Compound	System	Functional	Remark	Energy per unit area for upward polarization relative to downward [J/m^2]
polar Pca2_1 Hf₀.₅Zr₀.₅O₂(111) slab between the (0001) faces of two ruthenium electrodes shorted together	6 cation planes thick, ordered alloy, hcp Ru strained to fit the film, abrupt single-domain model, polarization counted from cubic fluorite, with W in place of the metal of the electrode's first plane at its top interface	PBEsol with a finer k-mesh on r2SCAN+rVV10 geometries	not checked against measurements	0.03